Simulation summary

Calculations on the etch step (*O)2SiF2 + ClF3(g) → (*O)SiF3 + *OClF2 (ClF3 breaking the Si-O back bond; once the site has reacted with 1 HF) on a-SiO2 with 4.1 surface OH sites per nm² (reacting Si: initial d(Si-F) = 1.57, 1.58 Å, d(Si-O) = 1.60, 1.61 Å, 1.61 Å bond broken, 1.45 nm² supercell) with transition-state theory on r2SCAN+rVV10 (remark: this method missed its lab check on barriers; a higher saddle may lie on the way; a lower path may exist; one patch of a glass that a learned potential made; one site of one small amorphous model; the surface is metastable, as it has a lower form) yield a log₁₀[r(1 Torr, 250 °C)/s⁻¹] for reaction from the gas phase (r per free site) of 0.7, a log₁₀[r(1 Torr, 600 °C)/s⁻¹] for reaction from the gas phase (r per free site) of 0.7, a log10(k/s⁻¹) for barrier crossing from the adsorbed state at 25 °C of 1.0, a log10(k/s⁻¹) for barrier crossing from the adsorbed state at 250 °C of 5.6 and a log10(k/s⁻¹) for barrier crossing from the adsorbed state at 600 °C of 8.0.